Relaxed structures from a DFT study of Mg on In's site next to Si on In's site in InP (F-43m)

They can include metastable forms, forms that only their symmetry keeps from distorting, and reference structures, such as a clean host or a free molecule. Many lattices were held, and may come from another functional. Learned potentials proposed many of the starting structures, and made any amorphous part.

A supercell with the defect (106 In, 1 Mg, 108 P and 1 Si atoms), relaxed in r2SCAN:
216
Lattice="0 0 17.7201 0 17.7203 0 -17.7203 0 0" pbc="T T T"
In -5.894 0 0
In -0.005 5.895 0.004
In -14.77 8.86 0.001
In -11.811 11.812 0.006
In -8.853 14.762 0.006
In -2.928 14.794 0.031
P -10.381 1.466 1.433
P -13.302 4.386 1.43
P -16.237 13.351 1.432
P -1.415 16.285 1.413
P -16.279 1.434 1.456
P -4.418 1.474 1.476
P -7.39 4.422 1.471
P -1.477 4.417 1.477
P -16.244 7.379 1.474
P -10.344 7.377 1.471
P -4.428 7.383 1.473
P -13.297 10.342 1.475
P -7.384 10.335 1.475
P -1.469 10.348 1.469
P -10.338 13.292 1.479
P -4.429 13.292 1.47
P -7.383 16.247 1.475
P -13.304 16.251 1.487
In -14.789 0.033 2.949
In -8.882 0.002 2.93
In -17.695 2.935 2.936
In -11.823 2.948 2.944
In -5.9 2.945 2.945
In -14.767 5.88 2.93
In -2.948 5.899 2.948
In -14.777 11.851 2.92
In -0.033 14.795 2.927
In -2.917 17.69 2.917
In -8.86 5.902 2.95
In -17.717 8.865 2.95
In -11.821 8.861 2.951
In -5.903 8.856 2.952
In -8.861 11.814 2.955
In -2.952 11.818 2.951
In -11.819 14.769 2.951
In -5.902 14.77 2.954
P -13.286 1.477 4.436
P -7.393 1.471 4.417
P -1.476 1.474 4.417
P -16.245 4.431 4.429
P -10.344 4.425 4.423
P -4.43 4.427 4.43
P -13.298 7.372 4.417
P -7.385 7.381 4.428
P -1.474 7.383 4.427
P -10.342 10.337 4.43
P -4.429 10.338 4.429
P -16.234 10.352 4.414
P -13.294 13.293 4.427
P -7.384 13.293 4.431
P -1.471 13.292 4.429
P -16.247 16.242 4.421
P -10.34 16.245 4.426
P -4.424 16.252 4.424
In -11.813 -0.001 5.906
In -5.906 0.001 5.906
In -0.001 0 5.894
In -2.946 2.945 5.9
In -14.769 2.955 5.903
In -8.858 2.952 5.899
In -17.718 5.905 5.908
In -11.815 5.909 5.903
In -5.905 5.905 5.905
In -14.768 8.864 5.901
In -8.861 8.861 5.902
In -2.953 8.857 5.903
In -17.717 11.813 5.903
In -11.819 11.815 5.907
In -5.907 11.814 5.906
In -14.775 14.774 5.897
In -8.864 14.77 5.906
In -2.954 14.77 5.902
P -16.247 1.477 7.379
P -10.337 1.477 7.384
P -4.417 1.471 7.393
P -13.293 4.431 7.383
P -7.382 4.427 7.382
P -1.471 4.423 7.389
P -16.236 7.375 7.393
P -10.339 7.385 7.383
P -4.428 7.381 7.385
P -13.298 10.348 7.393
P -7.385 10.338 7.385
P -1.475 10.335 7.384
P -16.24 13.292 7.383
P -10.344 13.296 7.388
P -4.432 13.293 7.384
P -13.291 16.241 7.379
P -7.395 16.249 7.394
P -1.476 16.247 7.383
In -14.768 0.001 8.844
In -8.879 0 8.88
In -2.93 0.002 8.882
In -17.714 2.947 8.869
In -11.811 2.961 8.855
In -5.9 2.952 8.858
In -14.769 5.885 8.88
In -8.857 5.907 8.856
In -2.951 5.902 8.86
In -17.718 8.858 8.862
In -11.819 8.862 8.86
In -5.903 8.861 8.86
In -14.767 11.837 8.879
In -8.862 11.819 8.862
In -2.957 11.814 8.86
In -11.822 14.772 8.864
In -5.907 14.77 8.863
In -0.007 14.762 8.853
P -13.293 1.475 10.326
P -7.385 1.477 10.337
P -10.336 4.433 10.336
P -4.423 4.425 10.344
P -13.293 7.381 10.339
P -7.383 7.385 10.339
P -1.471 7.378 10.344
P -16.241 10.339 10.339
P -10.341 10.341 10.341
P -4.43 10.337 10.342
P -7.389 13.295 10.344
P -1.479 13.292 10.337
P -16.242 16.247 10.328
P -4.426 16.246 10.339
P -1.433 1.466 10.38
P -16.23 4.387 10.379
P -13.299 13.33 10.377
P -10.373 16.249 10.372
In -11.845 0.027 11.844
In -5.906 -0.001 11.814
In -2.944 2.948 11.823
In -8.856 2.961 11.81
In -17.715 5.895 11.821
In -11.812 5.908 11.812
In -5.904 5.908 11.815
In -14.768 8.858 11.817
In -8.861 8.862 11.819
In -2.952 8.861 11.821
In -11.817 11.819 11.816
In -5.908 11.815 11.819
In -0.006 11.812 11.81
In -8.865 14.771 11.821
In -2.952 14.769 11.818
In -14.745 2.903 11.861
In -14.794 14.807 11.852
In -17.679 17.691 11.863
P -10.327 1.474 13.292
P -4.436 1.476 13.286
P -13.294 4.434 13.293
P -7.384 4.43 13.293
P -1.429 4.385 13.302
P -16.244 7.383 13.291
P -10.34 7.381 13.293
P -4.418 7.372 13.298
P -13.29 10.337 13.289
P -7.393 10.347 13.298
P -1.476 10.342 13.296
P -16.243 13.284 13.292
P -10.377 13.33 13.299
P -4.427 13.293 13.293
P -7.38 16.241 13.291
P -1.487 16.251 13.302
P -16.089 1.321 13.449
P -13.425 16.395 13.424
In -11.861 2.903 14.743
In -8.845 0.001 14.768
In -2.949 0.033 14.79
In -17.712 2.885 14.824
In -5.903 2.954 14.768
In -14.773 5.909 14.772
In -8.881 5.884 14.768
In -2.93 5.879 14.767
In -11.818 8.858 14.767
In -5.901 8.863 14.768
In -0.001 8.86 14.769
In -14.768 11.806 14.768
In -8.88 11.837 14.767
In -2.921 11.851 14.775
In -17.653 14.836 14.753
In -11.854 14.806 14.793
In -5.897 14.773 14.774
Si -14.765 17.694 14.766
P -13.449 1.322 16.089
P -16.098 16.434 16.096
P -7.38 1.477 16.246
P -16.24 4.423 16.24
P -10.38 4.386 16.23
P -4.429 4.429 16.245
P -13.292 7.383 16.244
P -7.394 7.375 16.236
P -1.474 7.379 16.243
P -16.246 10.338 16.246
P -10.339 10.339 16.241
P -4.414 10.351 16.234
P -13.293 13.285 16.243
P -7.384 13.292 16.24
P -1.432 13.351 16.235
P -10.33 16.246 16.241
P -4.421 16.242 16.245
P -1.454 1.432 16.28
Mg -17.675 0.01 17.677
In -14.825 2.886 17.712
In -8.87 2.947 17.713
In -2.935 2.933 17.695
In -11.822 5.895 17.715
In -5.908 5.904 17.717
In -8.863 8.858 17.717
In -2.951 8.864 17.716
In -17.715 11.837 17.714
In -5.903 11.813 17.715
In -14.755 14.836 17.653
In -11.863 17.691 17.679
